First-principles data

rhombohedral Cs$_3$AuSn$_4$ (space group R3m)
functional: DFT-r2SCAN
net magnetization: 0.00 μB/atom

CsHSe (space group P4/nmm)
functional: DFT-r2SCAN
net magnetization: 0.00 μB/atom

triclinic Y$_8$Ge$_3$I$_8$ (space group P-1)
functional: r²SCAN+rVV10
net magnetization: 0.00 μB/atom

rhombohedral NaAl(CO$_3$)$_2$ (space group R-3)
functional: r²SCAN+rVV10
net magnetization: 0.00 μB/atom

monoclinic Li$_5$Ni$_2$NbO$_8$ (space group P2/c)
functional: DFT-r2SCAN
net magnetization: 0.00 μB/atom

monoclinic TlSbTeSe (space group P2$_1$/c)
functional: DFT-r2SCAN
net magnetization: 0.00 μB/atom

SrIrSi3 (space group I4mm)
functional: DFT-r2SCAN
net magnetization: 0.00 μB/atom

monoclinic EuWO$_4$Cl (space group C2/m)
functional: DFT-r2SCAN
remark: the magnetic order is undecided
net magnetization: 0.86 μB/atom

monoclinic K$_2$Li$_3$FeO$_4$ (space group P2$_1$/c)
functional: DFT-r2SCAN
net magnetization: 0.00 μB/atom

rhombohedral Ca$_2$Rh$_3$Si (space group R-3m)
functional: DFT-r2SCAN
net magnetization: 0.00 μB/atom

orthorhombic MgPdCu (space group Pnma)
functional: DFT-r2SCAN
net magnetization: 0.00 μB/atom

trigonal RaThBr$_6$ (space group P-31c)
functional: r²SCAN+rVV10
net magnetization: 0.00 μB/atom

Cs2Nb3Tc3Se6 (space group P-6)
functional: r²SCAN+rVV10
net magnetization: 0.00 μB/atom

tetragonal V$_9$Ir$_3$Si$_4$ (space group P-4m2)
functional: DFT-r2SCAN
net magnetization: 0.00 μB/atom

monoclinic NaMnO$_2$ (sodium manganese dioxide) (space group P2$_1$/c)
functional: DFT-r2SCAN
net magnetization: 0.00 μB/atom

orthorhombic VO (vanadium monoxide) (space group Pmmn)
functional: r²SCAN+U
net magnetization: 0.00 μB/atom